DFT results

## Al2LaSbO6 (P4/mmm), 1 + 1 superlattice
DFT (PBEsol) results
volume: 10.5 Å³ per atom

## intermetallic BaSrMg4Bi4 (P-3m1), 1 + 1 superlattice
DFT (PBE) results
volume: 33.8 Å³ per atom

## Cd2Pb2SSeTe2 (Pm), 1 + 1 superlattice
DFT-LDA results
remark: doubtful: the gap is so narrow that the bands may be inverted
hole mass (harmonic mean over directions): 0.166 m_e

## intermetallic AgPt (Pmmm), 3 + 3 superlattice
DFT (PBEsol) results
mean distance from Ag to its 12 nearest neighbours: 2.824 Å

## Sr2SeSO6 (P-1), 2 + 2 superlattice
revPBE+D3(BJ) results
hole mass (harmonic mean over directions): 2.684 m_e

## copper silver aluminum selenide CuAgAl2Se4 (Pc), 2 + 2 superlattice
DFT (PBE) results
hole mass (harmonic mean over directions): 0.397 m_e

## palladium nickel silicide PdNiSi2 (Pmn2_1)
DFT-LDA results
density of states within about 0.4 eV of the Fermi level: 0.294 states/eV per atom

## barium zirconium titanium oxide Ba2ZrTiO6 (P4/mmm), 1 + 1 superlattice
GLLB-SC results
remark: doubtful
hole mass (harmonic mean over directions): 1.506 m_e

## WSSe, sheet, two layers, parallel, S over a hollow
PBE+D3(BJ) results
remark: doubtful
ionization energy: 4.25 eV

## CsLuScCAs (P4mm), 2 + 2 superlattice
DFT (PBEsol) results
volume: 30.2 Å³ per atom

## Cd4S2TeSe (I-42m)
GLLB-SC results
electron effective mass: 0.12 electron masses

## magnesium cobalt nitride Mg2Co2N (P4/mmm)
MACE-MPA-0 (machine-learned potential) results
remark: not the ground state
elastic constant C44: 52.28 GPa
highest zone-centre vibration of the computed cell: 776.9 cm⁻¹
Poisson's ratio (Hill average): 0.318
longitudinal speed of sound in a polycrystal: 6.008 km/s
transverse speed of sound in a polycrystal: 3.102 km/s
elastic Debye temperature: 440.5 K